Calculated properties

| crystal | space group | case | theory | remark | result |
|---|---|---|---|---|---|
| alpha-Al2O3 | R-3c | Mn on Al's site, charge -1, 5 unpaired electrons, no free-carrier scattering, 1e20 defects/cm³, averaged over directions | PBEsol (partly with r2SCAN force constants) + T-matrix and Boltzmann transport | the same calculation in r2SCAN missed its lab check on dopants that give free carriers; leaves out scattering by the defect's spin or reorientation | lattice thermal conductivity at 300 K with defect scattering from the mass difference only 33.8 W/m·K |
| ZnInGaO4 | R3m | Ga-site Na (NaGa), ordered cell, defect charge -2, defect density 1e20 cm⁻³, scattering by free carriers not included | r2SCAN + T-matrix and Boltzmann transport | this method missed its lab check on dopants that give free carriers; the defect's scattering is probably a little low; the real, disordered material conducts heat much less well | κL (⊥ c, 300 K) 23.1 W/m·K; lattice contribution to the thermal conductivity in the c direction at 300 K 17.4 W/m·K |
| 4H-SiC | - | Si-site Sc (ScSi), 4H structure, k site of the Si sublattice, defect charge -1, 1e20 defects per cm³, phonon-carrier scattering excluded | r2SCAN + T-matrix and Boltzmann transport | this method missed its lab check on dopants that give free carriers; the defect's scattering is probably a little low | κL (⊥ c, 300 K) 225 W/m·K; lattice contribution to the thermal conductivity in the c direction at 300 K 190 W/m·K |
| corundum-type Ga2O3 | - | interstitial Fe atom (Fe_i), charge state +2, 4 unpaired electrons, free-carrier scattering neglected, defect concentration 1 × 10²⁰ cm⁻³, directionally averaged | r2SCAN + T-matrix and Boltzmann transport | this method missed its lab check on dopants that give free carriers; the defect's scattering is probably a little low; leaves out scattering by the defect's spin or reorientation | κL (300 K, massless defect, IFC perturbation only) 12.5 W/m·K |
| AlN | - | N-site S (SN), defect charge +1, conc. 1E20 cm-3, w/o free-carrier scattering, directional avg. | r2SCAN + T-matrix and Boltzmann transport | this method missed its lab check on dopants that give free carriers | lattice thermal conductivity at 300 K with defect scattering from the mass difference only 287 W/m·K |
| monoclinic HfO2 | P21/c | Hf-site Sc (ScHf), defect charge -1, conc. 1E20 cm-3, w/o free-carrier scattering, directional avg. | r2SCAN + T-matrix and Boltzmann transport | this method missed its lab check on dopants that give free carriers; the host's anharmonic force constants fit less well than usual | lattice thermal conductivity at 300 K with defect scattering from the mass difference only 12.3 W/m·K |
| wurtzite BeO | - | O-site Cl (ClO), defect charge +1, conc. 1E20 cm-3, w/o free-carrier scattering, directional avg. | PBEsol (partly with r2SCAN force constants) + T-matrix and Boltzmann transport | the same calculation in r2SCAN missed its lab check on dopants that give free carriers | lattice thermal conductivity at 300 K with defect scattering from the mass difference only 251 W/m·K |
| cubic BN | - | B-site C (CB), charge-neutral, 1 unpaired spin | PBEsol (partly with r2SCAN force constants) + T-matrix and Boltzmann transport | the same calculation in r2SCAN missed its lab check; leaves out scattering by the defect's spin or reorientation | lattice thermal conductivity at 300 K for a defect concentration of 1 × 10¹⁷ cm⁻³ 868 W/m·K; lattice thermal conductivity (LTC) with 1 × 10^18 defects/cm^3 at T = 300 K 864 W/m·K; phononic thermal conductivity at 300 K with 1 × 10¹⁹ defects per cubic centimetre 828 W/m·K; lattice thermal conductivity at 300 K for a defect concentration of 1 × 10²⁰ cm⁻³ 625 W/m·K; lattice thermal conductivity at 300 K for a defect concentration of 1 × 10²¹ cm⁻³ 301 W/m·K |
| MgO | - | Mg-site Gd (GdMg), +1 charge state, 1 × 10²⁰ defects per cm³, excluding phonon scattering by free carriers | HSE06 (partly with r2SCAN force constants) + T-matrix and Boltzmann transport | the same calculation in r2SCAN missed its lab check on dopants that give free carriers | lattice thermal conductivity at 300 K with defect scattering from the mass difference only 43.1 W/m·K |
| GaAs | - | Ga-site C (CGa), +1 charge state, 1 × 10²⁰ defects per cm³, excluding phonon scattering by free carriers | PBEsol (partly with r2SCAN force constants) + T-matrix and Boltzmann transport | the same calculation in r2SCAN missed its lab check on dopants that give free carriers | lattice thermal conductivity at 300 K with defect scattering from the mass difference only 31.0 W/m·K |
| rutile SnO2 | P42/mnm | Sn-site Ga (GaSn), -1 charge state, 1 × 10²⁰ defects per cm³, excluding phonon scattering by free carriers | r2SCAN + T-matrix and Boltzmann transport | this method missed its lab check on dopants that give free carriers; the defect's scattering is probably a little low | κL (⊥ c, 300 K) 37.5 W/m·K; lattice contribution to the thermal conductivity in the c direction at 300 K 54.8 W/m·K |
| cubic diamond (C) | - | interstitial Mo atom (Mo_i), electrically neutral | HSE06 (partly with r2SCAN force constants) + T-matrix and Boltzmann transport | the same calculation in r2SCAN missed its lab check; rough, as it's largely extrapolated to long waves; from a small supercell, whose images affect the defect strongly | lattice thermal conductivity at 300 K for a defect concentration of 1 × 10²¹ cm⁻³ 123 W/m·K |